Calculated properties

formula & symmetry & functional & result & experimental value \\
\hline
delafossite copper tantalum nitride & R$\bar{3}$m & r²SCAN & density ρ 9.15 g/cm³; cohesive energy 6.06 eV atom⁻¹ & - \\
MgSiO3 & P21/c & r²SCAN & density ρ 3.03 g/cm³; decomposition energy (negative if stable) 229 meV/atom; cohesive energy 5.82 eV atom⁻¹ & MgSiO3 (phase not stated): density 3.19 g/cm³ (monoclinic) \\
SnMoO5 & I-4m2 & r2SCAN+rVV10 & density ρ 4.97 g/cm³; decomposition energy (negative if stable) 126 meV/atom; cohesive energy 5.29 eV atom⁻¹ & - \\
Ti$_{4}$Fe$_{3}$Pd$_{4}$Sn$_{4}$ & P$\bar{4}$3m & r²SCAN & density ρ 8.44 g/cm³; decomposition energy (negative if stable) 101 meV/atom; cohesive energy 4.55 eV atom⁻¹; N(E$_{F}$) 0.51 per eV per atom & - \\
LiCo(CO$_{3}$)$_{2}$ & R$\bar{3}$ & r2SCAN+U & density ρ 3.62 g/cm³ & - \\
CoSiTe$_{4}$ & P2$_{1}$ & r2SCAN+rVV10 & density ρ 6.25 g/cm³; decomposition energy (negative if stable) 82 meV/atom; cohesive energy 3.39 eV atom⁻¹; N(E$_{F}$) 0.17 per eV per atom & - \\
La$_{3}$Au$_{5}$Si$_{2}$ & P2$_{1}$/c & r²SCAN & density ρ 10.49 g/cm³; decomposition energy (negative if stable) 19 meV/atom; cohesive energy 4.68 eV atom⁻¹; N(E$_{F}$) 0.53 per eV per atom & - \\
Ba$_{3}$Fe$_{2}$Sc$_{2}$As$_{2}$O$_{5}$ & I4/mmm & r²SCAN & density ρ 5.69 g/cm³; cohesive energy 5.59 eV atom⁻¹ & - \\